| Formula | Symmetry | System | Functional | Remark | Result | expt. |
|---|---|---|---|---|---|---|
| tetragonal Pb2OS | P-4m2 | on the lattice of Sn2OS | rev-vdW-DF2 | - | calculated bandgap energy 0.0 eV | - |
| hexagonal ordered In0.5Ga0.5S | P-6m2 | - | HSE06@PBE | - | calculated bandgap energy 1.8 eV | - |
| CdHgI4 | C2/m | - | PBE+D3(BJ) | - | average distance from the I site to its 3 nearest neighbors 3.019 Å | - |
| monoclinic TaMoS4 | C2/m | +1.5% uniaxial strain along [010] | PBE+D3(BJ) | - | length of lattice vector a 24.44 Å; unit-cell edge length b 3.281 Å; cell parameter along the c axis 5.584 Å; D_calc 6.169 g cm⁻³; ⟨d_NN⟩ 2.423 Å; minimum first-shell coordination distance d_min of S 2.412 Å | - |
| hexagonal ZnTe | P6_3mc | - | DFT (PBEsol) | - | D_calc 5.726 g cm⁻³; ⟨d_NN⟩ 2.627 Å; length of lattice vector a 4.288 Å; cell parameter along the c axis 14.06 Å; average distance from the Te site to its 4 nearest neighbors 2.629 Å | ZnTe (F-43m): density 5.636 g/cm³ (300 K) |
| tetragonal MgScSe2I | I-4m2 | - | GW (G0W0@PBE) | - | calculated E_g^dir 3.243 eV | - |
| monoclinic MgSnGe2N4 | Cm | at 20 GPa | r2SCAN meta-GGA | - | length of lattice vector a 8.451 Å; unit-cell edge length b 5.381 Å; cell parameter along the c axis 4.948 Å; D_calc 6.098 g cm⁻³; ⟨d_NN⟩ 1.850 Å; minimum first-shell coordination distance d_min of Mg 2.003 Å | - |
| tetragonal K2TaVO6 | P4/mmm | - | r2SCAN meta-GGA | doubtful: the gap is so narrow that the bands may be inverted | m_e* 0.37 m_0 | - |